Computed values

Calculations on Y$_{2}$PS (P4/mmm) with DFT-PBE yield an isotropic shear modulus μ (Hill approximation) of 61.16 GPa and an E$_{Hill}$ of 149.8 GPa.
With DFT-PBEsol, we obtain for TiSnGeSiO$_{8}$ (P1) an isotropic shear modulus μ (Hill approximation) of 12.62 GPa, an E$_{Hill}$ of 27.10 GPa, a max. Γ phonon freq. (computed cell) of 1059 cm⁻¹, a longitudinal acoustic velocity (polycrystalline average) of 3.065 km/s, a transverse sound velocity v$_{t}$ of the polycrystalline aggregate of 2.080 km/s and a Debye temperature from elastic wave velocities of 254.2 K.